First-principles data

When HfZr3Si3Ge [Pm] is calculated with GGA-PBE, the Zr-site bond length averaged over the 7 nearest neighbours is 2.797 Å.
We ran PBE+U on BaNiFeF7 [C2] and found that its magnetization M is 0.00 μB per atom.